Q: What does r2SCAN give for the (1 1 0) facet of magnesium iridium silicide MgIr2Si in No. 225 (6.3 Å thick)?
A: The work function φ is 4.42 eV.

Task: estimate the HSE06@PBE result for the (0001) facet of akimotoite (magnesium metasilicate) in No. 148 (13.7 Å thick).
Answer: EA 0.91 eV

Task: estimate the PET-OMAD-S (machine-learned potential) result for ordered SnMo0.5W0.5O5 in No. 6.
Answer: G_VRH 14.85 GPa, VRH Young's modulus 37.94 GPa, maximum phonon frequency at Γ (simulation cell) 1002 1/cm, Poisson's ratio (Voigt–Reuss–Hill average) 0.278, speed of sound (longitudinal, polycrystalline) 3.086 km/s and shear sound speed (polycrystalline) 1.712 km/s

Task: estimate the LDA result for the (11-20) surface of Ge3C in P3m1 (3.6 Å film).
Answer: work function φ 4.61 eV

Task: estimate the r2SCAN+rVV10 result for the (001) surface of Ti3Sn in Cmcm (7.0 Å film).
Answer: D(E) averaged from about 0.2 eV below to about 0.2 eV above E_F 1.611 states/eV per atom

Task: estimate the r2SCAN result for the (1 0 0) facet of hafnium niobium nitride HfNb3N4 in No. 44 (6.0 Å thick).
Answer: work function φ 3.89 eV

Task: estimate the LDA result for Ge_{Ga} (site 7 of 7) in As3Ga7Sb4 in No. 8 (7.14% Ge substitution).
Answer: calculated electronic gap between occupied and empty levels 0.000 eV

Task: estimate the r2SCAN result for the tungsten titanium carbide WTi4C5 in No. 166.
Answer: D(E) averaged from about 0.4 eV below to about 0.4 eV above E_F 0.226 states/eV per atom

Q: What does r2SCAN give for the (100) surface of FeB-type HfSi in Pnma (13.6 Å film)?
A: The mean NN distance is 2.553 angstrom, the distance between the top and bottom atomic planes of the slab is 12.07 angstrom and the minimum nearest-neighbour distance is 2.422 angstrom.

Q: What does r2SCAN+D4 give for Al_{In}^× (site 2 of 2) in indium gallium aluminum nitride In2Ga3AlN6 in No. 156 (36-atom supercell, elemental reference states)?
A: The formation enthalpy is -3.58 eV.

Task: estimate the PBEsol result for ordered Si0.5Ge0.5 in No. 8.
Answer: lattice constant a 6.809 angstrom, unit cell dimension b 3.933 angstrom and length of lattice vector c 16.18 angstrom

Q: What does PBE give for the (001) surface of MgAl in P2/m (15.1 Å film)?
A: The work function φ is 3.42 eV.

Q: What does PBE+D3 give for V_{In}^× (3-fold site) in AsIn2N in No. 160 ((0001) biaxial strain ε = -2% (indexed on the ordered crystal's axes), 28 atoms per cell)?
A: The D(E) averaged from about 0.4 eV below to about 0.4 eV above E_F is 0.229 states/eV per atom.

Task: estimate the PBE result for ordered W0.25Mo0.75C in No. 187.
Answer: D(E) averaged from about 0.4 eV below to about 0.4 eV above E_F 0.202 states/eV per atom

Q: What does LDA give for ordered Sc0.5Ga0.5N in No. 156?
A: The ΔH_f is -1.39 eV atom⁻¹.

Q: What does PBEsol give for TaAl in P4/mmm?
A: The ΔH_f is -0.22 eV atom⁻¹.
Experiment gives TaAl (phase not stated) a formation enthalpy of -19.2 kcal/mol (298 K).